Simulation summary

Al₃ZnPt₄(100) surface (I4/mmm) (6.0 Å film) was studied in r²SCAN, where its mean distance to the nearest neighbour equals 2.536 Å, its distance between the film's outermost nuclei equals 4.727 Å and its shortest distance between two atoms equals 2.465 Å.
Within PBEsol, Sn₂Au₃Pd₂(110) surface (C2/m) (9.8 Å film) is found to have a mean distance to the nearest neighbour of 2.673 Å, a distance between the film's outermost nuclei of 8.624 Å and a shortest distance between two atoms of 2.526 Å.
Within PBEsol, FeMnAs(110) surface (F4̄3m) (7.7 Å film) (remark: doubtful) is found to have a mean distance to the nearest neighbour of 2.279 Å, a distance between the film's outermost nuclei of 5.946 Å and a shortest distance between two atoms of 2.148 Å.
Within PBEsol, a (0001) film of Ag3Cu (about 9 Å thick, with Zn for the outermost Ag) is found to have a mean distance to the nearest neighbour of 2.690 Å, a height between the outermost atoms of 6.672 Å and a distance from a replaced site to the nearest atom of the rest of the film of 2.693 Å.
The (11-20) surface of Cu2SnP2 (P-3m1) (7.6 Å film) was studied in r²SCAN, where its mean distance to the nearest neighbour equals 2.372 Å, its distance between the film's outermost nuclei equals 5.666 Å and its shortest distance between two atoms equals 2.284 Å.
Within PBEsol, the (100) surface of NpCu2Ge2 (I4/mmm) (8.0 Å film) is found to have a mean distance to the nearest neighbour of 2.514 Å, a distance between the film's outermost nuclei of 6.336 Å and a shortest distance between two atoms of 2.373 Å.
Within r²SCAN, Ir₂SrGe₂(100) surface (I4/mmm) (4.2 Å film) is found to have a mean distance to the nearest neighbour of 2.538 Å, a distance between the film's outermost nuclei of 2.694 Å and a shortest distance between two atoms of 2.388 Å.
Bi₂Ba₅O₂(110) surface (C2/m) (10.3 Å film) was studied in HSE06, where its mean distance to the nearest neighbour equals 2.707 Å, its distance between the film's outermost nuclei equals 9.202 Å and its shortest distance between two atoms equals 2.397 Å.